At the r2SCAN meta-GGA level, Mn<sub>3</sub>RhSe<sub>6</sub> (space group R3) shows a magnetisation of 0.68 T and a spin polarisation at Fermi level of 100 %. According to r2SCAN meta-GGA, HfNbCu<sub>2</sub>Si<sub>4</sub> (space group P4mm) has a mean Bader basin volume (Hf) of 13.3 Å³, a mean Bader basin volume (Nb) of 14.1 Å³, a mean Bader basin volume (Cu) of 11.9 Å³ and a mean Bader basin volume (Si) of 16.2 Å³. According to r2SCAN meta-GGA, SrPt3Ge2 (space group P6/mmm) has a formation energy of -0.7 eV per atom. At the r2SCAN meta-GGA level, Cu<sub>11</sub>Al<sub>9</sub> (space group P2/m) shows a nearest neighbours (Cu–Cu) of 2.38 Å and a nearest neighbours (Cu–Al) of 2.40 Å. At the r2SCAN meta-GGA level, Ni<sub>3</sub>PtGe<sub>4</sub> (space group Pm) shows a colour CIELAB (L*) of 78, a colour CIELAB (a*) of 0.00, a colour CIELAB (b*) of 5 and a colour CIELAB (C*) of 5. At the r2SCAN+U+rVV10 shifted to the HSE06 gap level, RbSn<sub>2</sub>VF<sub>8</sub> (space group P-1) shows a refractive index at long wavelengths of 1.67, an electronic permittivity of 2.78, a refractive index at 589 nm of 1.70, a birefringence at long wavelengths of 0.061, a birefringence at 589 nm of 0.070 and a Abbe number of 33. At the r2SCAN+U level, SrMnIrO6 (space group P312) shows an electron mass (in the ab plane) of 4.7 m_e. According to r2SCAN meta-GGA, BaPd2Ga2Al (space group Cmcm) has a states at the Fermi level of 0.42 per eV per atom. According to r2SCAN+U, V<sub>2</sub>O<sub>3</sub>F (space group Cmcm) has a mean Bader charge (V) of 2.12 e, a mean Bader charge (O) of -1.15 e and a mean Bader charge (F) of -0.77 e. According to r2SCAN meta-GGA, Mg8IrCu2 (space group C2/m) has a shear modulus of 28.6 GPa, a Young's modulus of 73.5 GPa, a Poisson ratio of 0.28, a density of 4.28 g/cm³, a hydrostatic bulk modulus of 55.3 GPa and a universal anisotropy index of 1.1. According to r2SCAN+rVV10, K<sub>2</sub>BaHg<sub>2</sub>Se<sub>4</sub> (space group C2/m) has a hole mass (along c) of 0.63 m_e, a hole mass (along b) of 0.93 m_e and a hole mass (normal to the bc plane) of 9.0 m_e. According to r2SCAN meta-GGA, LaPdPt<sub>3</sub>B (space group P6/mmm) has an interband ε2 (0.5 eV) of 64, an interband ε2 (0.75 eV) of 36, an interband ε2 (1 eV) of 32, an interband ε2 (1.25 eV) of 32, an interband ε2 (1.5 eV) of 29 and an interband ε2 (2 eV) of 23.